crystal  space group  method  K0 [GPa]
Ta2FeIr2NiZn2  P-4m2  PET-OMat-S (machine-learned potential)  216